With DFT (r2SCAN), we obtain for the Ag-Sn compound Ag3Sn [Imm2] an Ag 4d orbital occupancy per atom of 9.8, a DOS-weighted average of E − EF over occupied Ag 4d states of -5.05 eV, a Sn 5s orbital occupancy per atom of 1.6, a DOS-weighted average of E − EF over occupied Sn 5s states of -7.48 eV, a Sn 5p orbital occupancy per atom of 3.1 and a DOS-weighted average of E − EF over occupied Sn 5p states of -3.61 eV.
With r2SCAN+rVV10, we obtain for C15H24CrN3 [R3] a C 2p orbital occupancy per atom of 3.0 and a C 2p-band center vs. VBM (occupied states) of -4.49 eV.
Calculations on C12H17ClN4O [P-1] with r2SCAN+rVV10 yield a N 2p orbital occupancy per atom of 3.7, a N 2p-band center vs. VBM (occupied states) of -4.43 eV, a Cl 3p orbital occupancy per atom of 5.1 and a Cl 3p-band center vs. VBM (occupied states) of -3.40 eV.
Calculations on zirconium diselenide [P63/mmc] with r2SCAN+rVV10 yield a Zr 4d orbital occupancy per atom of 2.7, a Se 4p orbital occupancy per atom of 4.5 and a Se 4p-band center vs. VBM (occupied states) of -2.69 eV.
Calculations on C12H8MnN2Se3Sn [P-1] with r2SCAN+rVV10 yield a Sn 5s orbital occupancy per atom of 1.2, a Sn 5s-band center vs. VBM (occupied states) of -8.34 eV, a Sn 5p orbital occupancy per atom of 1.5, a Sn 5p-band center vs. VBM (occupied states) of -3.45 eV, a C 2p orbital occupancy per atom of 2.6 and a C 2p-band center vs. VBM (occupied states) of -6.11 eV.
With r2SCAN+rVV10, we obtain for C8H6Cd2I4N4 [P21/c] a Cd 4d orbital occupancy per atom of 10, a Cd 4d-band center vs. VBM (occupied states) of -7.44 eV, a C 2p orbital occupancy per atom of 2.5, a C 2p-band center vs. VBM (occupied states) of -5.74 eV, a N 2p orbital occupancy per atom of 3.1 and a N 2p-band center vs. VBM (occupied states) of -4.68 eV.
Calculations on zinc phosphorus triselenide [C2/m] with r2SCAN+rVV10 yield a Zn 3d orbital occupancy per atom of 10, a Zn 3d-band center vs. VBM (occupied states) of -6.66 eV, a P 3p orbital occupancy per atom of 3.0, a Se 4p orbital occupancy per atom of 4.6 and a Se 4p-band center vs. VBM (occupied states) of -2.75 eV.
With DFT (r2SCAN), we obtain for Y3Mg2RhIr2Zn [Amm2] an Y 4d orbital occupancy per atom of 2.2, a DOS-weighted average of E − EF over occupied Y 4d states of -2.65 eV, a Rh 4d orbital occupancy per atom of 8.8, a DOS-weighted average of E − EF over occupied Rh 4d states of -2.33 eV, an Ir 5d orbital occupancy per atom of 8.4 and a DOS-weighted average of E − EF over occupied Ir 5d states of -2.49 eV.
Calculations on the Mg-Ru-Ir-Sn compound Mg3RuIr2Sn3 [P-62m] with DFT (r2SCAN) yield a Sn 5p orbital occupancy per atom of 3.0 and a DOS-weighted average of E − EF over occupied Sn 5p states of -3.65 eV.
Calculations on iron tetraboride [Immm] with DFT (r2SCAN) yield a Fe 3d orbital occupancy per atom of 6.8, a DOS-weighted average of E − EF over occupied Fe 3d states of -3.82 eV, a B 2p orbital occupancy per atom of 2.4 and a DOS-weighted average of E − EF over occupied B 2p states of -6.91 eV.
Calculations on Ca5As3F [I4/mcm] with DFT (r2SCAN) yield an As 4s orbital occupancy per atom of 1.8, an As 4s-band center vs. VBM (occupied states) of -9.85 eV, an As 4p orbital occupancy per atom of 5.0, an As 4p-band center vs. VBM (occupied states) of -1.79 eV, a F 2p orbital occupancy per atom of 5.8 and a F 2p-band center vs. VBM (occupied states) of -7.70 eV.
With r2SCAN+rVV10, we obtain for Y2BiAs (yttrium bismuth arsenide) [R-3m] an Y 4d orbital occupancy per atom of 1.9, a Bi 6s orbital occupancy per atom of 1.6, a DOS-weighted average of E − EF over occupied Bi 6s states of -10.65 eV, a Bi 6p orbital occupancy per atom of 3.8, a DOS-weighted average of E − EF over occupied Bi 6p states of -2.08 eV and an As 4s orbital occupancy per atom of 1.5.
Calculations on Na3AsBr6 [P21/c] with r2SCAN+rVV10 yield an As 4s orbital occupancy per atom of 2.0, an As 4s-band center vs. VBM (occupied states) of -9.23 eV, an As 4p orbital occupancy per atom of 2.4, a Br 4p orbital occupancy per atom of 5.5 and a Br 4p-band center vs. VBM (occupied states) of -1.48 eV.
With DFT (r2SCAN), we obtain for the La-Mn-Co compound LaMnCo2 [R-3m] a La 5d orbital occupancy per atom of 2.3, a DOS-weighted average of E − EF over occupied La 5d states of -2.06 eV, a La 4f orbital occupancy per atom of 0.2, a DOS-weighted average of E − EF over occupied La 4f states of -1.60 eV, a Mn 3d orbital occupancy per atom of 5.6 and a DOS-weighted average of E − EF over occupied Mn 3d states of -2.50 eV.
With DFT (r2SCAN), we obtain for the Mg-In-Sn compound Mg5InSn4 [P4/mmm] a Sn 5p orbital occupancy per atom of 3.3 and a DOS-weighted average of E − EF over occupied Sn 5p states of -2.94 eV.
Calculations on Ge5AsTe4 [I4/mmm] with r2SCAN+rVV10 yield a Ge 4s orbital occupancy per atom of 1.8, a DOS-weighted average of E − EF over occupied Ge 4s states of -7.52 eV, a Ge 4p orbital occupancy per atom of 2.2, an As 4s orbital occupancy per atom of 1.7, a DOS-weighted average of E − EF over occupied As 4s states of -10.45 eV and an As 4p orbital occupancy per atom of 3.4.
Calculations on Ti3CS [Cmcm] with DFT (r2SCAN) yield a Ti 3d orbital occupancy per atom of 3.0, a DOS-weighted average of E − EF over occupied Ti 3d states of -2.46 eV, a C 2p orbital occupancy per atom of 3.4, a DOS-weighted average of E − EF over occupied C 2p states of -3.73 eV, a S 3p orbital occupancy per atom of 4.6 and a DOS-weighted average of E − EF over occupied S 3p states of -6.21 eV.
Calculations on ZnGa9Al2 [P4/mmm] with DFT (r2SCAN) yield an Al 3p orbital occupancy per atom of 1.9 and a DOS-weighted average of E − EF over occupied Al 3p states of -4.39 eV.
With r2SCAN+rVV10, we obtain for CuPd2F11 (copper palladium fluoride) [Ibam] a Cu 3d orbital occupancy per atom of 9.1, a DOS-weighted average of E − EF over occupied Cu 3d states of -2.01 eV, a Pd 4d orbital occupancy per atom of 7.5, a DOS-weighted average of E − EF over occupied Pd 4d states of -3.84 eV, a F 2p orbital occupancy per atom of 5.5 and a DOS-weighted average of E − EF over occupied F 2p states of -2.83 eV.
Calculations on Sr2PbF8 (strontium lead fluoride) [Cm] with DFT (r2SCAN) yield a Pb 6s orbital occupancy per atom of 0.8, a Pb 6s-band center vs. VBM (occupied states) of -6.58 eV, a Pb 6p orbital occupancy per atom of 0.7, a Pb 6p-band center vs. VBM (occupied states) of -3.47 eV, a F 2p orbital occupancy per atom of 5.6 and a F 2p-band center vs. VBM (occupied states) of -1.51 eV.
With DFT (r2SCAN), we obtain for GaZrS (gallium zirconium sulfide) [P4/nmm] a Ga 4s orbital occupancy per atom of 1.0, a DOS-weighted average of E − EF over occupied Ga 4s states of -6.26 eV, a Ga 4p orbital occupancy per atom of 2.2, a DOS-weighted average of E − EF over occupied Ga 4p states of -2.88 eV, a Zr 4d orbital occupancy per atom of 2.9 and a DOS-weighted average of E − EF over occupied Zr 4d states of -2.78 eV.
Calculations on Ba2AuNpS5 [Cmc21] with r2SCAN+rVV10 yield a Ba 5p orbital occupancy per atom of 6.0, a DOS-weighted average of E − EF over occupied Ba 5p states of -12.33 eV, an Au 5d orbital occupancy per atom of 9.5, a DOS-weighted average of E − EF over occupied Au 5d states of -3.80 eV, a Np 6d orbital occupancy per atom of 2.4 and a Np 5f orbital occupancy per atom of 3.9.
With r2SCAN+U, we obtain for ordered spinel Li2NiMn3O8 a Ni 3d orbital occupancy per atom of 8.2, a Ni 3d-band center vs. VBM (occupied states) of -2.22 eV, a Mn 3d orbital occupancy per atom of 4.8, a Mn 3d-band center vs. VBM (occupied states) of -4.06 eV, an O 2p orbital occupancy per atom of 5.0 and an O 2p-band center vs. VBM (occupied states) of -3.07 eV.
Calculations on the La-Mg-Pt-Ga compound La2MgPt3Ga4 [P-4m2] with DFT (r2SCAN) yield a Ga 4s orbital occupancy per atom of 1.2, a DOS-weighted average of E − EF over occupied Ga 4s states of -6.57 eV, a Ga 4p orbital occupancy per atom of 2.3 and a DOS-weighted average of E − EF over occupied Ga 4p states of -2.76 eV.
Calculations on C8H12Cd2O11 [P-1] with r2SCAN+rVV10 yield an O 2p orbital occupancy per atom of 4.9 and an O 2p-band center vs. VBM (occupied states) of -3.30 eV.
With DFT (r2SCAN), we obtain for the V-Cu-Al compound VCuAl2 [P4/mmm] a V 3d orbital occupancy per atom of 4.2, a DOS-weighted average of E − EF over occupied V 3d states of -1.96 eV, a Cu 3d orbital occupancy per atom of 9.7, a DOS-weighted average of E − EF over occupied Cu 3d states of -3.95 eV, an Al 3p orbital occupancy per atom of 2.4 and a DOS-weighted average of E − EF over occupied Al 3p states of -4.12 eV.
Calculations on the Ti-Mn-Sn compound TiMnSn [P63/mmc] with DFT (r2SCAN) yield a Sn 5p orbital occupancy per atom of 3.4 and a DOS-weighted average of E − EF over occupied Sn 5p states of -3.52 eV.
With DFT (r2SCAN), we obtain for ZrPt2 [I4/mmm] a Zr 4d orbital occupancy per atom of 2.9, a DOS-weighted average of E − EF over occupied Zr 4d states of -2.79 eV, a Pt 5d orbital occupancy per atom of 9.0 and a DOS-weighted average of E − EF over occupied Pt 5d states of -2.88 eV.
Calculations on Ba3CeVS6 (barium cerium vanadium sulfide) [R-3c] with r2SCAN+rVV10 yield a Ba 5p orbital occupancy per atom of 6.0, a Ba 5p-band center vs. VBM (occupied states) of -12.94 eV, a Ce 5d orbital occupancy per atom of 2.2, a Ce 4f orbital occupancy per atom of 1.0, a Ce 4f-band center vs. VBM (occupied states) of -1.27 eV and a V 3d orbital occupancy per atom of 3.7.
Calculations on Ce4O3Cl4 [Pmm2] with r2SCAN+U yield a Ce 5d orbital occupancy per atom of 1.4, a Ce 5d-band center vs. VBM (occupied states) of -4.58 eV, a Ce 4f orbital occupancy per atom of 1.2, a Ce 4f-band center vs. VBM (occupied states) of -1.36 eV, an O 2p orbital occupancy per atom of 4.7 and an O 2p-band center vs. VBM (occupied states) of -5.09 eV.
With DFT (r2SCAN), we obtain for the Nb-Ni-Sn compound NbNi12Sn3 [P4/mmm] a Sn 5p orbital occupancy per atom of 3.0 and a DOS-weighted average of E − EF over occupied Sn 5p states of -4.74 eV.
Calculations on the Sr-Ga-Bi compound Sr4Ga2Bi5 [P2/m] with r2SCAN+rVV10 yield a Ga 4s orbital occupancy per atom of 1.3, a DOS-weighted average of E − EF over occupied Ga 4s states of -6.51 eV, a Ga 4p orbital occupancy per atom of 2.4, a Bi 6s orbital occupancy per atom of 1.8, a DOS-weighted average of E − EF over occupied Bi 6s states of -10.83 eV and a Bi 6p orbital occupancy per atom of 3.9.